r2SCAN with spin–orbit coupling predicts that trigonal KCaAsCl6 in No. 149 has a r2SCAN gap with the coupling of 3.74 eV.